Simulation summary

| Formula | Symmetry | Case | Theory | Calculated band gap [eV] |
|---|---|---|---|---|
| hexagonal CaFCl | P6₃/mmc | (112̄0) plane strained biaxially by -1% | HSE06@PBE | 7.2 |
| ZrHfO4 | C2 | - | GW (G₀W₀@PBE) | 6.4 |
| cubic K₃PCl₆ | Fm3̄m | - | rSCAN | 3.2 |
| In2AlSb2As | P3m1 | +2.4% biaxial strain in the (0001) plane | r²SCAN | 0.0 |